We ran LDA on zinc-blende InSb [F-43m] (+4.5% biaxial strain in the (111) plane) and found that its E_strain is 35.98 meV per atom and its mean in-plane stress σ_∥ (positive = tensile) is 3.491 GPa.
We ran r²SCAN on B₂AsSb [P4̄m2] (+1.5% shear, axes [100] and [001]) and found that its E_strain is 1.402 meV per atom and its stress in shear is 1.884 GPa.
When Pb₄CdS₃Se₂ [I4mm] (+0.75% equibiaxial strain in (110)) is calculated with MACE-MPA-0 (machine-learned potential), the E_strain is 1.032 meV per atom and the mean in-plane stress σ_∥ (positive = tensile) is 0.789 GPa.
When Al₂AsSb [P4̄m2] (-1.5% uniaxial strain parallel to [110]) is calculated with GGA-PBEsol, the E_strain is 1.113 meV per atom and the uniaxial stress (tension positive) is -0.898 GPa.
When gamma-Mg₂SiO₄ (+3% uniaxial strain parallel to [111]) is calculated with LDA, the E_strain is 7.943 meV per atom and the uniaxial stress (tension positive) is 9.756 GPa.
When LiLuC₂O₆ [R3̄] (+0.8% uniaxial strain parallel to [0001]) is calculated with r²SCAN, the E_strain is 0.176 meV per atom and the uniaxial stress (tension positive) is 0.678 GPa.
We ran LDA on Rb2TeS2 [Cmc21] (+3% biaxial strain in the (001) plane, other dimensions held) and found that its E_strain is 9.249 meV per atom and its mean in-plane stress σ_∥ (positive = tensile) is 1.571 GPa.
We ran MS-PBEl on ZrFeRhGa [F4̄3m] (-0.75% equibiaxial strain in (001)) and found that its E_strain is 1.769 meV per atom and its mean in-plane stress σ_∥ (positive = tensile) is -2.533 GPa.